First-principles data

crystal & symmetry & system & method & remark & result \\
\hline
CoPdNi2 & P4/mmm & (110) surface, 7.3 Å film & DFT-r2SCAN & - & WF 4.73 eV \\
Hf₂TiMoN₂ & Amm2, #38 & B atom occupying a N lattice site (next to 4 Hf, 1 Mo and 1 Ti), 1-in-8 replacement & DFT-HSE06 & - & N(E) within ~0.4 eV of EF 0.346 states/eV per atom \\
RbMo₃S₃ & P6₃/m, #176 & - & DFT-HSE06 & - & calculated largest energy gap near the Fermi level 0.236 eV; calculated energy gap between occupied and unoccupied states 0.236 eV \\
MgY₂ & Cmcm, #63 & - & DFT-PBEsol & - & formation energy per atom -0.07 eV per atom \\
Ba₂Fe₂OSe₂F₂ & I4/mmm, #139 & neutral Fe self-interstitial, 36-atom supercell, referenced to the pure elements & DFT-r2SCAN & - & formation energy E_f 3.53 eV \\
CsHgBiF6 & P312 & neutral F vacancy, 27-atom cell, from the pure elements & DFT-PBEsol & - & formation energy E_f 3.53 eV \\
ScZn₂BiO₆ & R3, #146 & Cu atom occupying a Zn lattice site (site 2 of 2), 1-in-8 replacement & DFT-PBEsol & - & energy of substitution 2.38 eV \\
ordered Ag₂Si₀.₅Ge₀.₅Te₃ & Cm, #8 & - & MGGAC & - & electron effective mass m* 0.52 m_0 \\
orthorhombic Ba2SiO4 & Pnma & Ga substituting for Si, 1 in 4 & DFT-PBEsol & - & energy of substitution 6.13 eV \\
B2 MnPd & - & Fe atom occupying a Mn lattice site, 1-in-16 replacement & DFT-PBEsol & - & N(E) within ~0.4 eV of EF 0.711 states/eV per atom; spin polarisation near the Fermi level 8.09 %; largest local spin magnetic moment μ_spin 3.866 μB \\
CrIr₂ & Cmcm, #63 & (001) surface, 4.2 Å thick layer & DFT-r2SCAN & - & WF 5.14 eV \\
Ti₅NbAl₆ & Immm, #71 & neutral Al vacancy (next to 4 Al, 1 Nb and 7 Ti), 36-atom supercell, referenced to the pure elements & DFT-HSE06 & doubtful: it includes the strain energy of another functional's geometry & formation energy E_f 3.27 eV \\
MgAg₄Al₂ & R-3m, #166 & Sn atom occupying a Mg lattice site, 1-in-4 replacement & PET-OMAD-S (machine-learned potential) & - & energy of substitution 1.19 eV \\
BaPt₂Zn₄ & P4₂/mnm, #136 & - & DFT-PBEsol & - & N(E) within ~0.4 eV of EF 0.297 states/eV per atom \\
TiPtNi₃Al₅ & P1, #1 & neutral Ni vacancy (next to 8 Al, 2 Ni and 2 Pt), simulation box of 30 atoms & r2SCAN+rVV10 & - & N(E) within ~0.4 eV of EF 0.457 states/eV per atom \\
Co4NiVS8 & R3m & - & DFT-PBEsol & - & length of lattice vector a 6.696 angstrom; lattice parameter c 15.34 angstrom \\